Computed values

DFT-r2SCAN gives trigonal strontium lanthanum silver silicide SrLaAg2Si2 (P-3m1) a crystallographic density D_x of 5.652 g/cm^3, a nearest-neighbor distance averaged over all atoms of 2.799 angstrom, a unit-cell edge length a of 4.401 angstrom, a c of 8.732 angstrom and a mean bond length between the Si site and its 3 nearest neighbours of 2.544 angstrom.

DFT-r2SCAN gives tetragonal Au-Ag compound Au4Ag (I4/mmm) a crystallographic density D_x of 17.02 g/cm^3, a nearest-neighbor distance averaged over all atoms of 2.900 angstrom, a unit-cell edge length a of 2.928 angstrom, a c of 20.39 angstrom and a mean bond length between the Ag site and its 12 nearest neighbours of 2.907 angstrom.